DFT results

monoclinic ordered Mg₀.₅Zn₀.₅S₀.₈₇₅Se₀.₁₂₅ in Pm, neutral Zn vacancy (V_Zn) (site 4 of 4), 32-atom supercell, referenced to the pure elements | DFT (LDA) (remark: doubtful: it includes the strain energy of another functional's geometry) | energy of formation: 4.3 eV
orthorhombic PdNi₂P (palladium nickel phosphide) in Cmcm, (001) face, 13.0 Å thick | hybrid DFT (HSE06) (remark: doubtful: it includes the strain energy of another functional's geometry) | surface energy σ: 1.9 J m-2